Calculations on ordered In0.625Ga0.375Sb [C2/m, monoclinic] with hybrid DFT (HSE06) yield an E_form of 0.0 eV/atom. With hybrid DFT (HSE06), we obtain for Co3PtNi2 [P3m1, trigonal] (remark: doubtful: it includes the strain energy of another functional's geometry) an E_form of -0.1 eV/atom. With MS-B86bl, we obtain for TiSeS [P-4m2, tetragonal] (remark: doubtful: it includes the strain energy of another functional's geometry) an E_form of -1.2 eV/atom. With LAK, we obtain for BaRuO4 [I41/a, tetragonal] (remark: not the ground state; doubtful: it includes the strain energy of another functional's geometry) an E_form of -2.0 eV/atom. With DFT (PBEsol), we obtain for ordered Sn0.1Ge0.1Si0.8 [Imm2, orthorhombic] an E_form of 0.1 eV/atom. Calculations on Nb2MoSe8 [C2/m, monoclinic] with DFT (PBEsol) yield an E_form of -0.2 eV/atom. Calculations on Hf2GeSiO8 [I-4] with MACE-MPA-0 (machine-learned potential) yield an E_form of -3.0 eV/atom. Calculations on Mg2Ge3ZnO6 [Pm, monoclinic] with DFT (r2SCAN) (remark: doubtful: it includes the strain energy of another functional's geometry) yield an E_form of -1.7 eV/atom.